DFT results

germanium monoxide (GeO), two-dimensional (2D) nanosheet; HSE06; computed band gap E_g 3.6 eV
RbPb2PBr2 (P-6m2); PET-MAD-S 1.6 (machine-learned potential); formation energy per atom -1.0 eV per atom
Li2MnFeO4 (I-4m2), +1% uniaxial strain along [110]; GGA-PBE; atomic volume 9 Å³ per atom
KBiTi2O6 (Fm-3m), on the lattice of KBiHf2O6; HSEsol; computed band gap E_g 2.2 eV; vs measured: unstrained K0.5Bi0.5TiO3 (alloy, P4mm): optical gap 3.01 eV (ceramic, direct, UV-visible)
CsCaBr3 (P63/mmc); PBE+D3(BJ); harmonic mean of the directional hole effective masses 1.486 m_e
HfTaSi4 (F222); GGA-PBE; density of states within about 0.2 eV of the Fermi energy 0.220 states/eV per atom
antimony telluride (Sb2Te3), two-dimensional (2D) nanosheet; GGA-PBEsol; mean nearest-neighbour (NN) spacing 3.010 angstrom; distance between the outermost atomic planes 7.335 angstrom; unit-cell edge length a 4.235 angstrom; avg. NN distance at the Sb site (6 neighbors) 3.058 angstrom
In2Ga2SSe3 (P3m1), +1% biaxial strain in the (0001) plane; PBE+D3(BJ); harmonic mean of the directional hole effective masses 0.306 m_e; energy relative to the unstrained structure 1.342 meV per atom; mean in-plane stress (negative in compression) 0.876 GPa
ZrNb7N8 (C2/m), -1% biaxial strain in the (010) plane; PET-OMAD-S (machine-learned potential); energy relative to the unstrained structure 2.862 meV per atom; mean in-plane stress (negative in compression) -4.481 GPa
LiAsSe2 (P4/mmm); GGA-PBE (remark: doubtful: it includes the strain energy of another functional's geometry); ΔE relative to Cc 102.5 meV per atom
WTaS2Se2 (P-3m1); PBE+D3(BJ); crystallographic density D_x 8.390 g/cm³; mean nearest-neighbour (NN) spacing 2.480 angstrom; unit-cell edge length a 3.290 angstrom; c-axis lattice parameter 24.77 angstrom; avg. NN distance at the Ta site (6 neighbors) 2.515 angstrom
rubidium dichromate (Rb2Cr2O7) (C2/c), +3% uniaxial strain along [010]; LDA; energy relative to the unstrained structure 1.283 meV per atom; uniaxial stress σ (positive in tension) 1.011 GPa
CSi5 (P3m1); GFN1-xTB (tight binding); shear modulus (VRH average) 43.92 GPa; isotropic Young's modulus in the Voigt–Reuss–Hill (VRH) scheme 113.6 GPa; stiffness matrix element C11 136.3 GPa; stiffness matrix element C12 69.53 GPa; stiffness matrix element C13 51.70 GPa; stiffness matrix element C33 215.3 GPa
ordered Ge0.5Sn0.5O2 (P2_1/m); rigid-ion Morse (force field) (remark: doubtful); atomic volume 12 Å³ per atom
Li2CuCl3 (P-3m1), at 3 GPa; GGA-PBEsol; atomic volume 15 Å³ per atom
Ba4BiAs (Cmcm); PET-OMAD-S (machine-learned potential) (remark: without LO-TO splitting); highest optical phonon frequency at Γ 113 cm-1
Li3Cu3PAs (P3m1); RPBE; density of states within about 0.2 eV of the Fermi energy 0.062 states/eV per atom
Al2NP (R3m), +1.5% biaxial strain in the (0001) plane; LDA; atomic volume 15 Å³ per atom
Ti2W3 (Fmmm); GGA-PBE; atomic volume 16 Å³ per atom
ScCu3Se3 (R-3), at 15 GPa; GGA-PBEsol; CBM effective mass 0.62 m_e
ZnHgSeTe (R3m); PBE+D3; lowest ω_opt(Γ) (< 0 if imaginary) -45.46 cm-1
LaPd2As2 (I4/mmm), +1.5% biaxial strain in the (001) plane; GGA-PBEsol; atomic volume 19 Å³ per atom
Li3Sb (Fm-3m); PET-OMat-S (machine-learned potential); lowest ω_opt(Γ) (< 0 if imaginary) 160.7 cm-1
Ba3Mg2CdB3O9F3 (R3); PBE+D3; harmonic mean of the directional hole effective masses 2.795 m_e